Calculations on the reaction O-Sn(NMe2)3* + H2O2 → O-Sn(NMe2)2(OOH)* + HNMe2 (co-reactant's ligand exchange; following O-H* + Sn(NMe2)4 → O-Sn(NMe2)3* + HNMe2; the grafted Sn is bonded to one O of the surface) on hydroxylated α-cristobalite SiO2(101) (single silanols, 4.9 OH/nm²) (slab area 1.63 nm² per cell) with transition-state theory on HSE06-D3(BJ)//r²SCAN+rVV10 with a ωB97M-V cluster correction (remark: r2SCAN+rVV10 missed its lab check on barriers; the products lie above the transition state) yield a log10 of the pseudo-first-order rate constant (s⁻¹) for reaction of a free site with the gas at 1 Torr and 300 °C of 4.6, a log10 of the pseudo-first-order rate constant (s⁻¹) for reaction of a free site with the gas at 1 Torr and 400 °C of 3.9, a log_10 k(100 °C) for barrier crossing by the adsorbed reactant (k in s⁻¹) of 8.6, a log_10 k(200 °C) for barrier crossing by the adsorbed reactant (k in s⁻¹) of 9.1, a log_10 k(300 °C) for barrier crossing by the adsorbed reactant (k in s⁻¹) of 9.5 and a log_10 k(400 °C) for barrier crossing by the adsorbed reactant (k in s⁻¹) of 9.7.
Calculations on the ligand transfer F* + GaCl3 → Cl* + GaFCl2, which hands Cl to a top Al atom (originally bonded to 3 O and 3 F) on fluorinated α-Al2O3(0001) with 15.3 F/nm² (1.37 nm^2 surface supercell) with transition-state theory on ωB97M-V//r²SCAN+rVV10 (remark: r2SCAN+rVV10 missed its lab check on barriers; a surface atom is also pulled from its site; the products lie above the transition state) yield a log10 of the rate of passing over the activation barrier in s⁻¹ per available site, gas reactant at 1 Torr, 150 °C of -18.5, a log10 of the rate of passing over the activation barrier in s⁻¹ per available site, gas reactant at 1 Torr, 250 °C of -14.7, a log10 of the rate of passing over the activation barrier in s⁻¹ per available site, gas reactant at 1 Torr, 350 °C of -12.0, a base-10 logarithm of the forward rate constant in s⁻¹ at 150 °C, with the adsorbed state as the initial state of -11.6, a base-10 logarithm of the forward rate constant in s⁻¹ at 250 °C, with the adsorbed state as the initial state of -7.0 and a base-10 logarithm of the forward rate constant in s⁻¹ at 350 °C, with the adsorbed state as the initial state of -3.9.
With transition-state theory on r²SCAN+rVV10, we obtain for the etch step (*Ge)2Ge(OH)2 + HF(g) → (*Ge)GeF(OH)2 + *GeH (HF breaking the Ge-Ge back bond; once the site has reacted with 1 H2O) on H-covered Ge(111) with one adatom bound to each topmost Ge (supercell cross-section 1.25 nm²) (remark: this method missed its lab check on barriers; a higher saddle may lie on the way) a log₁₀[r(1 Torr, 25 °C)/s⁻¹] for reaction from the gas phase (r per free site) of -15.0, a log₁₀[r(1 Torr, 250 °C)/s⁻¹] for reaction from the gas phase (r per free site) of -7.5, a log₁₀[r(1 Torr, 600 °C)/s⁻¹] for reaction from the gas phase (r per free site) of -3.4, a log10 of the forward rate constant (s⁻¹) at 25 °C, starting from the adsorbed reactant of -14.1, a log10 of the forward rate constant (s⁻¹) at 250 °C, starting from the adsorbed reactant of -2.5 and a log10 of the forward rate constant (s⁻¹) at 600 °C, starting from the adsorbed reactant of 3.7.
Calculations on the reaction N-H* + SiH3Cl → N-SiH3* + HCl (first ligand exchange) on β-Si3N4(0001) with 6.0 NH2 and 6.0 NH per nm² (1.50 nm² cell) with transition-state theory on HSE06-D3(BJ)//r²SCAN+rVV10 with a CCSD(T) cluster correction (remark: r2SCAN+rVV10 missed its lab check on barriers) yield a log10 of the pseudo-first-order rate constant (s⁻¹) for reaction of a free site with the gas at 1 Torr and 100 °C of -0.7, a log10 of the pseudo-first-order rate constant (s⁻¹) for reaction of a free site with the gas at 1 Torr and 200 °C of -0.4, a log10 of the pseudo-first-order rate constant (s⁻¹) for reaction of a free site with the gas at 1 Torr and 300 °C of -0.1 and a log10 of the pseudo-first-order rate constant (s⁻¹) for reaction of a free site with the gas at 1 Torr and 400 °C of 0.1.